Formula, Space group, Theory, Remark, Energy of mixing from WV3O8 and WNb3O8 in the Pmmm structure [meV/atom]
V2NbWO8, Pmmm, PBE, doubtful: the cell and its end members may not have kept one structure, 10.13